Calculated properties

crystal & case & method & remark & O K-edge onset shift relative to the same atom without the defect, averaged over the 3 sites bonded to 2 In and 2 Zn [eV] & O K-edge XAS onset shift versus the same atom in the defect-free cell, averaged over 4 sites with 3 In neighbours [eV] & O K-edge NEXAFS onset shift from the defect-free reference at the same atom, averaged over 3 sites with 1 In, 1 Ga and 1 Zn nearest neighbors [eV] & O K-edge absorption centroid shift relative to the same atom without the defect, averaged over 32 sites [eV] & O K-edge XANES centroid shift vs. the same atom without the defect (min of 32 sites) [eV] & shift of the intensity-weighted mean energy of the oxygen K-edge absorption from the same atom's defect-free value, maximum over 32 sites [eV] \\
\hline
a-InGaZnO$_4$ (cooling rate 270 K/ps) & O atom (of those within 4 Å) whose 1s level changes most at an O vacancy (charge 0) & r2SCAN with a full core hole & such values missed their lab check; a learned potential made the glass; some sites may ionize in a larger cell; some sites aren't minima in HSE06; some sites include a lasting rearrangement of the glass & -0.21 & -0.38 & -0.39 & -0.05 & -0.41 & 0.28 \\